We ran r2SCAN+rVV10 on the reaction Si-Si + CH3OH → Si-OCH3 + H-Si of one molecule with one Si-Si bond in hydrogenated amorphous silicon, with 10% H (modelled as H12Si108) (at one 2.38 Å bond picked as typical, with the attacked Si bonded to 4 Si, and the leaving Si to 4 Si at angles of 96°, 110° and 131° to the bond) (remark: not checked against measurements; a learned potential made the glass; some cells of the glass have a lower form) and found that its energy of the pre-reaction complex relative to the gas-phase molecule and the bare glass is -0.12 eV.